ωB97M-V//r2SCAN+rVV10 predicts that the reaction Ru(tmm)(CO)3 → RuC7H6O3* (in which the surface's O-H bond parts; Ru(tmm)(CO)3 = tricarbonyl(trimethylenemethane)ruthenium) at a full inhibitor layer of (dimethylamino)trimethylsilane (bound by SiMe3(NMe2) + H* → SiC3H9* + C2H7N; 3.1 per nm²), less one molecule per cell, on OH-terminated monoclinic HfO$_{2}$($\bar{1}$11) (2.3 terminal and 2.3 bridging OH nm⁻²) (A = 1.31 nm² per cell) (remark: not checked against measurements; the reference layer relaxed to a lower form) has a ΔE‡ relative to the separated reactants of 0.33 eV, an activation barrier from the adsorbed state of 1.04 eV, a TS energy on the inhibited surface relative to that on the uninhibited surface, each at its best site of 0.43 eV and a reaction energy to the adsorbed products, relative to the separated reactants of -0.57 eV.